PBEsol0 gives Ge2Sb2Te5 (GST) (P1) (ordered P1 structure with 56% unlike-atom pairs) (remark: doubtful: it includes the strain energy of another functional's geometry) a ΔE vs. Cm order of -2.219 meV per atom.

LDA gives Ge2BiSbTe5 (P1) (ordered P1 structure with 33% unlike-atom pairs) (remark: doubtful: it includes the strain energy of another functional's geometry) a ΔE vs. Cm order of -1.002 meV per atom.